| formula | space group | system | theory | remark | result |
|---|---|---|---|---|---|
| TiMo8 | C2/m | - | MACE-MPA-0 (machine-learned potential) | - | lowest optical phonon at the zone centre (negative if imaginary) 163.5 cm⁻¹ |
| LiLaPtSn | F-43m | Au at the Pt position (Au_Pt), 1 out of 8 | WC | doubtful: it includes the strain energy of another functional's geometry | substitution energy 1.00 eV |
| dolerophanite (Cu2SO5) | - | Bi at the Cu position (Bi_Cu) (4-fold site), with 25% bismuth | HSE06 | - | calculated gap between filled and empty levels 1.668 eV; net spin moment of the cell 2 μB; largest spin moment on one atom 0.741 μB |
| Cd5ZnS3Se3 | Pm | neutral Cd vacancy (site 4 of 5), 24-atom cell, from the pure elements | HSE06 | doubtful: it includes the strain energy of another functional's geometry | formation energy 4.71 eV |
| (010)-oriented ordered Al0.8Ga0.2P0.6As0.4 surface | Cm | film 7.8 angstroms in thickness | PBEsol | - | electron affinity 4.32 eV |
| ordered MgMo0.5W0.5Se4 | P2 | - | r2SCAN | - | mean distance from Mo to its 6 nearest neighbours 2.522 Å; mean distance from W to its 6 nearest neighbours 2.512 Å |
| (001)-oriented Pd3AuCu surface | C2/c | film 6.7 angstroms in thickness | r2SCAN | - | mean distance to the nearest neighbour 2.697 Å; distance between the film's outermost nuclei 4.634 Å; shortest distance between two atoms 2.655 Å |
| (110)-oriented Ti2Ni surface | I4/mmm | film 12.6 angstroms in thickness | r²SCAN+rVV10 | - | surface energy 2.35 J/m² |
| Ti2Mo3Si3 | C2/c | Hf at the Ti position (Hf_Ti), 1 out of 8 | WC | doubtful: it includes the strain energy of another functional's geometry | substitution energy 0.30 eV |
| IrCu2Al3 | P4/mmm | neutral Al antisite on the Cu site (Al_Cu), 24-atom cell, chemical potentials of the pure elements | rev-vdW-DF2 | doubtful: it includes the strain energy of another functional's geometry | formation energy 1.22 eV |
| HfRhNiZn | I-4m2 | Zr at the Hf position (Zr_Hf), 1 out of 8 | TM | - | density of states within about 0.4 eV of the Fermi level 0.394 states/eV per atom |
| Mn2Pt9Sn | P4/mmm | - | r2SCAN | - | density of states within about 0.4 eV of the Fermi level 0.654 states/eV per atom; spin polarisation near the Fermi level 17.96 %; largest spin moment on one atom 4.171 μB |
| LiPd2 | Fd-3m | Cu at the Li position (Cu_Li), 1 out of 8 | PBEsol | - | density of states within about 0.4 eV of the Fermi level 0.461 states/eV per atom |
| ordered SnS1.75Te0.25 | Pm | neutral Sn vacancy (V_Sn) (site 4 of 4), 24-atom cell, chemical potentials of the pure elements | r²SCAN+SOC | doubtful: it includes the strain energy of another functional's geometry | formation energy 3.43 eV |
| (11-20)-oriented MgHf2C surface | R-3m | film 6.5 angstroms in thickness | PBEsol | - | surface energy 2.22 J/m² |
| (10-11)-oriented elemental manganese surface | R-3m | film 10.6 angstroms in thickness | PET-OMat-S (machine-learned potential) | - | surface energy 2.63 J/m² |
| ordered Ga0.75Al0.25As | P3m1 | neutral Ga vacancy (V_Ga) (site 1 of 6), cell size N_atoms = 48 | r2SCAN | doubtful: the moment doesn't fit the electron count, so bands are partly filled on this k-mesh | net spin moment of the cell 2.027 μB; largest spin moment on one atom 0.326 μB |
| (110)-oriented ordered AgCl0.5Br0.5 surface | I-42d | film 6.4 angstroms in thickness | PET-MAD-S 1.6 (machine-learned potential) | - | surface energy 0.09 J/m² |
| (010)-oriented ordered Cd0.8Hg0.2Se0.4Te0.6 surface | R3m | film 4.5 angstroms in thickness | HSEsol | doubtful: it includes the strain energy of another functional's geometry | surface energy 0.22 J/m² |
| HfRhNi2 | P4/mmm | neutral Hf vacancy, 32-atom cell | optPBE-vdW | - | density of states within about 0.4 eV of the Fermi level 1.057 states/eV per atom; spin polarisation near the Fermi level -14.86 %; net spin moment of the cell 4.109 μB; largest spin moment on one atom 0.287 μB |
| NbIr4Al5 | P4/mmm | (110) surface, 6.3 Å film | r²SCAN+SOC | doubtful: it includes the strain energy of another functional's geometry | surface energy 2.17 J/m² |
| ZrNiInSe3 | Cmcm | neutral Zr vacancy (V_Zr), 36-atom cell, chemical potentials of the pure elements | optB88-vdW | doubtful: it includes the strain energy of another functional's geometry | formation energy 4.75 eV |
| CrRh4Ga3 | R-3m | neutral Rh vacancy (14-fold site), 32-atom cell, from the pure elements | LDA | doubtful: it includes the strain energy of another functional's geometry | formation energy 1.82 eV |
| (001)-oriented NbSi surface | P2_13 | film 7.5 angstroms in thickness | HSE12s+SOC | - | calculated band gap 0.00 eV |